Calculated properties

Cs3NbO2S2 (space group Imm2) was studied in PBEsol, where its calculated smallest direct gap equals 3.062 eV.

Within optB88-vdW, the Ag-Cu-In compound AgCuIn2 (space group Amm2) (remark: doubtful: it includes the strain energy of another functional's geometry) is found to have a formation energy of 0.1 eV per atom.